Calculated properties

## Zr3SSeTe4 (space group P3m1)
DFT-r2SCAN results
density of states N(E) averaged over approximately E_F ± 0.2 eV: 0.149 states/eV per atom

## Ni3Sn4 (space group C2/m), under 5 GPa pressure
TPSS results
density of states N(E) averaged over approximately E_F ± 0.2 eV: 0.385 states/eV per atom

## fcc copper, under uniaxial strain of +1% in the [110] direction
r2SCAN+D3(BJ) results
density of states N(E) averaged over approximately E_F ± 0.2 eV: 0.282 states/eV per atom
Fermi velocity averaged over the Fermi surface: 11.46 10⁵ m/s
direction-averaged ω_p: 9.333 eV
directionally averaged resistivity–mean free path product: 6.499 10⁻¹⁶ Ω m²
strain energy per atom: 0.579 meV atom⁻¹
stress along the uniaxial loading direction (positive for tension): 1.561 GPa
observed: unstrained Cu (Fm-3m): plasma energy 8.7 eV (Drude fit with constant interband permittivity)

## NbCu2 (space group I4/mmm)
BEEF-vdW results
density of states N(E) averaged over approximately E_F ± 0.2 eV: 0.737 states/eV per atom
Fermi velocity averaged over the Fermi surface: 5.463 10⁵ m/s
G_H: 49.87 GPa
isotropic Young's modulus in the Voigt–Reuss–Hill (VRH) scheme: 133.7 GPa
elastic constant C11: 205.6 GPa
elastic constant C12: 106.5 GPa